Computed values

When Co(EtCp)2 adsorbed on Si-terminated CoSi2(111) precovered with 2.0 (EtCp) per nm² (1.49 nm² cell) is calculated with rev-vdW-DF2 (remark: the search may have missed a lower arrangement of the layer), the longest C-C bond length within the adsorbate is 1.53 Å and the longest Co-C bond length within the adsorbate is 2.11 Å.